Calculated properties

- VCu3 (Fm-3m): HSE06 density of states within about 0.2 eV of the Fermi level 0.354 states/eV per atom, mean Fermi velocity 4.163 10⁵ m/s, shear modulus (Hill average) 55.13 GPa, Young's modulus (Hill average) 148.2 GPa, Poisson's ratio (Hill average) 0.344
- Hf4MoC2N3 (I4mm): r2SCAN density of states within about 0.2 eV of the Fermi level 0.356 states/eV per atom
- NbIr₂Co (Cmcm, No. 63): HSE06 density of states within about 0.2 eV of the Fermi level 0.302 states/eV per atom
- Hf4CrC2Te (P-6m2), on the lattice of Hf4AlC2Te: r2SCAN density of states within about 0.2 eV of the Fermi level 0.341 states/eV per atom, spin polarisation near the Fermi level 10.67 %, largest spin moment on one atom 3.492 μB
- HfMnRhCo (F4̄3m, No. 216): r²SCAN+SOC density of states within about 0.2 eV of the Fermi level 0.322 states/eV per atom, largest spin moment on one atom 3.852 μB, largest orbital moment on one atom, in size 0.047 μB
- PbS₂ (P4/nmm, No. 129): PBEsol+SOC density of states within about 0.2 eV of the Fermi level 0.611 states/eV per atom
- zinc-blende MnTe, -0.75% biaxial strain in the (111) plane: LDA density of states within about 0.2 eV of the Fermi level 0.876 states/eV per atom, mean Fermi velocity 2.932 10⁵ m/s, spin polarisation near the Fermi level -40.43 %, largest spin moment on one atom 3.928 μB, magnetocrystalline anisotropy (positive for an easy axis) 0.051 meV/atom, magnetocrystalline anisotropy per volume (positive for an easy axis) 0.296 MJ/m³ [measured: unstrained MnTe (NiAs type, P63/mmc): ordered moment = 5 μB (for Mn)]
- Sc₂OsPd (P4/mmm, No. 123): LDA density of states within about 0.2 eV of the Fermi level 0.304 states/eV per atom
- BeFe₂Si (Fm3̄m, No. 225), on the lattice of CoFe2Si: LDA density of states within about 0.2 eV of the Fermi level 1.090 states/eV per atom, mean Fermi velocity 3.090 10⁵ m/s, spin polarisation near the Fermi level -40.10 %, largest spin moment on one atom 0.503 μB
- Sc3Ru4Sb (R-3m): LAK density of states within about 0.2 eV of the Fermi level 0.597 states/eV per atom
- Ta₂Mn₃Al (Cmmm, No. 65): rVV10 density of states within about 0.2 eV of the Fermi level 0.703 states/eV per atom, spin polarisation near the Fermi level -79.55 %, largest spin moment on one atom 0.940 μB
- ScNi₄In (F4̄3m, No. 216): HSE06 density of states within about 0.2 eV of the Fermi level 0.517 states/eV per atom
- In₂PdAu₃Sn₃ (P3m1, No. 156): WC density of states within about 0.2 eV of the Fermi level 0.355 states/eV per atom
- CoAu7Si2 (I4/mmm): r2SCAN (remark: doubtful: two programs disagree under PBEsol) density of states within about 0.2 eV of the Fermi level 0.888 states/eV per atom
- TaMo2Se6 (Cm), -1.6% biaxial strain in the (001) plane: rev-vdW-DF2 density of states within about 0.2 eV of the Fermi level 0.452 states/eV per atom, energy relative to the unstrained cell 7.113 meV/atom, mean in-plane stress, positive in tension -3.394 GPa
- Ba₂IrO₄ (I4/mmm, No. 139), +2% biaxial strain in the (001) plane: PBEsol density of states within about 0.2 eV of the Fermi level 0.579 states/eV per atom, energy relative to the unstrained cell 10.26 meV/atom, mean in-plane stress, positive in tension 5.298 GPa
- TiCoNiZn (F4̄3m, No. 216): r²SCAN+SOC density of states within about 0.2 eV of the Fermi level 0.842 states/eV per atom
- BaYPb (I4/mmm): r2SCAN density of states within about 0.2 eV of the Fermi level 0.327 states/eV per atom
- TiMo₆Cr (Cmmm, No. 65): r2SCAN density of states within about 0.2 eV of the Fermi level 0.466 states/eV per atom
- Co₂CuAl (P4/mmm, No. 123), on the lattice of Ru2CuAl: PBEsol density of states within about 0.2 eV of the Fermi level 1.034 states/eV per atom, mean Fermi velocity 2.039 10⁵ m/s, spin polarisation near the Fermi level -50.87 %, shear modulus (Hill average) 41.72 GPa, Young's modulus (Hill average) 107.4 GPa, elastic constant C11 194.8 GPa
- Zr₃TaSi₂ (P3̄m1, No. 164): r2SCAN density of states within about 0.2 eV of the Fermi level 0.555 states/eV per atom
- Ta₂N (P3̄1m, No. 162), +1.5% biaxial strain in the (0001) plane: LDA density of states within about 0.2 eV of the Fermi level 0.354 states/eV per atom, energy relative to the unstrained cell 8.589 meV/atom, mean in-plane stress, positive in tension 7.315 GPa
- Sc6TeSe (Amm2), +3% biaxial strain in the (001) plane, other dimensions held: r2SCAN (remark: doubtful: the average over energy may be far from the value at the Fermi level itself, and can even change the other way) density of states within about 0.2 eV of the Fermi level 1.151 states/eV per atom
- HfNiGe2 (Pmn21), +3% biaxial strain in the (100) plane: SCAN density of states within about 0.2 eV of the Fermi level 0.426 states/eV per atom